{"compound": "bare C54-TiSi2(001)", "system": "Al atom (in CH3AlCl2; bonded to C and 2 Cl, and to 2 Si and 2 Ti of the surface) of reacted AlMeCl2 (inserted into a surface bond), coverage 0.64 per nm²", "method": "r2SCAN+rVV10", "remark": "the thin slab distorts; the surface is metastable, as it has a lower form; other products may be lower", "max. Al-Ti bond length (adsorbate-substrate) [Å]": 3.10, "height h above the top non-H atom of the adsorbate-free slab [Å]": 1.3}